DFT results

* monoclinic Mg4GeSe3S2 [No. 8]: HISS V/N 19.7 Å3/atom
* InBSb2 [P-4m2]: TPSS density of states N(E) averaged over approximately E_F ± 0.2 eV 0.123 states/eV per atom
* TaPtAl [F-43m], -2.4% uniaxial strain along [110]: DFT (PBEsol) calculated minimum direct band gap 0.271 eV
* BaYTe2 [P4/mmm]: LAK calculated bandgap 0.00 eV
* tetragonal Nb2TiAu2 [No. 139]: DFT (PBEsol) elastic tensor component C33 254.0 GPa, elastic tensor component C44 68.83 GPa, free-carrier plasma energy averaged over all directions 4.146 eV, in-plane Drude plasma frequency 4.568 eV, bare c-axis plasma frequency ω_p,c 3.136 eV, direction-averaged ρλ 10.89 10⁻¹⁶ Ω m²
* orthorhombic Cs2Sn2Cl5I [No. 38]: SCAN calculated bandgap 1.56 eV
* rhombohedral Ni4Ag [No. 166], lattice fixed to that of Pd4Ag: PET-OMat-S (machine-learned potential) (remark: without LO-TO splitting) highest optical phonon frequency at Γ 182 cm-1
* Mg2PbSnTe4 [Pmm2]: DFT (PBEsol) V/N 29.3 Å3/atom